According to rev-vdW-DF2, iPrOH adsorbed on bare Rh(111) (molecular adsorption, coverage 1.01 nm⁻²) (remark: the same calculation in r2SCAN+rVV10 missed its lab check) has an adsorption energy (negative if bound) of -0.83 eV.

According to PBE0-D3(BJ)//ωB97X-D3(BJ), the gas-phase dissociative electron attachment e⁻ + ScCl3(OH2) → ScCl2(OH2)⁻ + Cl (remark: not checked against measurements) has a thermochemical threshold energy at 0 K of 4.22 eV.

At the DFT-PBEsol level, manganese on a lattice site (Mn_Mo) in bcc Mo (remark: a doubtful electronic state; it may have changed its form; this method missed its lab check) shows a change in formation energy at -2% biaxial strain in the (110) plane of -154 meV.

According to detailed balance with unit sticking on rev-vdW-DF2, CH₃Cl/RhSi(011) (MnP-type, Si-terminated, axes b < a < c) (remark: this method missed its lab check on binding energies) has a log10 of the desorption rate constant in s⁻¹ (200 °C) of 10.6, a log10 of the desorption rate constant in s⁻¹ (300 °C) of 11.2 and a log10 of the desorption rate constant in s⁻¹ (400 °C) of 11.6.

At the ωB97M-V//ωB97X-D3(BJ) level, the gas-phase dissociation Si(OH)2(OEt)⁺ → Si(OH)(OEt) + OH⁺ (remark: not checked against measurements) shows a dissociation energy at 0 K of 9.94 eV.

At the r²SCAN + spin-orbit coupling level, HfB12 (Fm-3m) (r2SCAN structure) shows a ballistic conductance per area (across the (001) plane) of 0.507 ×10¹⁵ S/m², a ballistic conductance per area (across the (110) plane) of 0.581 ×10¹⁵ S/m² and a ballistic conductance per area (across the (111) plane) of 0.604 ×10¹⁵ S/m².

At the hybrid DFT (HSE06) level, the chlorine-on-oxygen substitutional defect in amorphous indium-gallium-zinc oxide (In:Ga:Zn molar ratio of 2:1:2) (mean over sites, E_F = E_c, versus ½Cl₂ and ½O₂) (remark: a learned potential made the glass; not checked against measurements) shows a formation energy (charge +1) of 1.98 eV.

According to optB88-vdW//rev-vdW-DF2, the reaction Ti(NH3)CpCl3* → TiCpCl3* + NH3* on N/Ti-terminated TiN(100) (remark: the same calculation in rev-vdW-DF2 missed its lab check) has an activation barrier from the adsorbed reactant of 0.27 eV.

According to PBEsol on HSE06 geometries, the vacancy–vacancy complex (V_In–V_O) in InGaZnO₄ (P2/m) (Ga and Zn ordered in rows, charge 0, spin 1/2, on the In site with 6 O at a mean 2.19 Å and the O site with 3 In and 1 Zn at a mean 2.12 Å, about Cs symmetry, nucleus: Ga with 5 O at 1.86 to 2.22 Å, 4.61 Å from the atom with the most spin, mean of 2 alike) has a quadrupole coupling eQVzz/h of ⁶⁹Ga of -10.6 MHz and a net spin on the atom (in its Voronoi cell) of 0.000 electrons.

At the TASK level, O interstitial near the amorphous HfO₂/amorphous SiO₂ interface (0.7 Å from interface 2 in the amorphous SiO₂ layer, with 1 Hf and 1 Si nearest neighbors at charge 0 versus 2 Hf and 1 Si at charge -2) (remark: one site in one model; a metastable level in HSE06; the defect moves or rebonds away from this site; its depth differs with its charge; the same calculation in HSE06 missed its lab check) shows a transition level above valence band of amorphous HfO2 (0/-1) of 1.40 eV.

According to PBEsol ΔSCF on r²SCAN geometries, the carbon–carbon complex (C_O–C_O) in ordered Hf₀.₅Zr₀.₅O₂ (Pc) (polar orthorhombic phase, Hf and Zr in alternate (001) planes, charge 0, on the O site with 2 Hf at 2.12 to 2.24 Å and 2 Zr at 2.15 to 2.26 Å and the O site with 2 Hf at 2.13 to 2.25 Å and 2 Zr at 2.13 to 2.26 Å, atom: C with 1 C at 1.36 Å, 2 Zr at 2.19 to 2.23 Å and 2 Hf at 2.45 to 2.82 Å, part of the defect) (remark: such values missed their lab check) has a core-level C 1s binding-energy shift (relative to C on O's site at charge -2) of 2.97 eV.

According to harmonic transition-state theory on rev-vdW-DF2, CHCHC(a) → CCHC(a) + H(a) on the Co(0001) facet (remark: this method missed its lab check on barriers) has a log10 of the forward rate constant in s⁻¹ (200 °C) of 7.7, a log10 of the forward rate constant in s⁻¹ (300 °C) of 8.6, a log10 of the forward rate constant in s⁻¹ (400 °C) of 9.3 and a log10 of the backward rate constant in s⁻¹ (300 °C, per site at unit coverages) of 8.8.

At the r²SCAN+rVV10 level, the reaction [C7H17NO2Si]H* + Hf(NMe2)4 → [C7H17NO2Si]Hf(NMe2)3* + HNMe2 (Hf(NMe2)4 = tetrakis(dimethylamido)hafnium) at a full inhibitor layer of (3-aminopropyl)triethoxysilane (bound by APTES + H* → SiC7H18NO2* + C2H6O; 1.4 per nm²), less one molecule per cell, on amorphous SiO₂ surface with an OH density of 4.1 nm⁻² (lateral cell area: 1.45 nm²) (remark: one patch of a glass that a learned potential made; the slab has a lower form) shows a reacting H-N distance at the transition state (shorter of two) of 1.30 Å, a reacting H-N distance at the transition state (longer of two) of 1.32 Å, a reacting Hf-N distance at the transition state (shorter of two) of 2.23 Å and a reacting Hf-N distance at the transition state (longer of two) of 2.28 Å.

At the r²SCAN + spin-orbit coupling level, LuPtGa (Pnma) (relaxed using the r2SCAN functional, b the shortest axis and c the longest) shows a mean Fermi velocity of 5.54 ×10⁵ m/s.

According to RPBE//rev-vdW-DF2, SiF₃ on the Mo/Si-terminated (110) surface of tetragonal MoSi₂ (remark: the same calculation in rev-vdW-DF2 missed its lab check) has a formation energy (against HF(g), SiH4(g) and H2(g)) of -4.05 eV.

At the ωB97M-V//ωB97X-D3(BJ) level, gaseous Ir(C5Me5)(CO) (name: carbonyl(pentamethylcyclopentadienyl)iridium) (remark: the singlet is spin-contaminated, so the true gap may differ much; a ground state's spin is unsure) shows an electronic energy of the singlet relative to the triplet of 0.10 eV.